First-principles data

r²SCAN predicts that Ru at the fcc Ir Σ9 (221)[1-10] symmetric tilt GB (Ir substitutional site, 2.4 Å off the boundary plane, 1 solute/0.89 nm²) (remark: this method missed its lab check) has a dopant or impurity segregation energy, bulk Ir substitutional site as zero (negative if trapped) of 0.14 eV.

GGA-PBEsol predicts that an isolated Ni adatom on W(110) under 1.5% biaxial tensile strain (remark: not checked against measurements) has a minimum activation energy for surface diffusion by hopping of 0.501 eV.

HSE06 predicts that the Li_i–Mg_Si complex in quartz (SiO2) (space group P3221, no. 154) (charge +1, spin 1, about C2 symmetry, nucleus: Si with 4 O at 1.59 to 1.68 Å, 1.68 Å from the atom with the most spin, mean of 2 alike) (remark: the ground state is unsure; the isotropic part lacks core polarization) has a Fermi-contact hyperfine coupling a for silicon-29 of 16.7 MHz and a ²⁹Si anisotropic hyperfine parameter b (with A∥ = a + 2b) of -0.46 MHz.

GGA-PBEsol gives diffusion of the pair of substitutional Si and a vacancy on Cu sites along the Σ5 (310)[001] symmetric tilt grain boundary in θ-CuAl2 (remark: not checked against measurements; the defect's lowest form includes an antisite, and might come apart; a path might leave an antisite behind; a lower path may exist) a migration energy along [001] of 1.16 eV, a migration energy along [1-30] of 2.39 eV, a lowest-direction migration energy relative to bulk of 0.13 eV and a migration barrier in the easiest direction minus the bulk's, plus the segregation energy of -0.24 eV.

ωB97M-V/SMD//B3LYP-D4 gives the fifth intermediate in the aqueous cleavage of the Si-N bond of Si(NH2)F2-N(SiH3)2 (a cluster model of silicon nitride) by HO2⁻ (keeping its O-O bond) (3 further explicit waters, etchant at 1 mol/L, associative path; at this point: adduct) a WBI of the Si–N bond to the leaving group of 0.39, an IAO-derived charge of the silicon center of 1.85 e and an IAO charge on the leaving N of -1.09 e.

r²SCAN molecular dynamics gives the N recoil in Si2N2O (sinoite, lattice axes ordered c < b < a, site with 3 bonds to Si, 200-atom cell, 0 K, primary knock-on directed roughly 3° off [001], 63° from the nearest bond direction, line passing 0.2 Å from the N atom 4.8 Å ahead, single MD trajectory, recoil energy 61.6 eV) a time of maximum potential energy of 69.9 fs, a displacement of the primary knock-on atom from its lattice site at maximum potential energy of 3.39 Å, a d_min(N–N) reached in the cell of 1.20 Å, a closest approach between any nitrogen atom and any oxygen atom in the cell of 2.01 Å, a closest approach between any nitrogen atom and any silicon atom in the cell of 1.01 Å and a d_min(O–O) reached in the cell of 2.26 Å.

PW6B95-D3(BJ)//ωB97X-D3(BJ) gives the gas-phase abstraction Rh(Me-amd)(CO)2 + F → Rh(CH3NC(CH3)NCH2)(CO)2 + HF (Me-amd: N,N'-dimethylacetamidinate) (remark: the same calculation in ωB97M-V missed its lab check on transition metals' reaction enthalpies) a 298 K reaction enthalpy of -209.1 kJ mol⁻¹.

RPBE on r²SCAN+rVV10 geometries gives a shorted FeCAP made of (111)-oriented Pca21 Hf0.5Zr0.5O2 and Ru(0001) electrodes (6 cation planes thick, ordered alloy, hcp Ru strained to fit the film, abrupt single-domain model, polarization counted from cubic fluorite, with Ge in place of all the outermost cations at its top interface, polarized away from the top interface) (remark: not checked against measurements) an out-of-plane electric field in the film (negative when opposite to the polarization) of -2.7 MV/cm.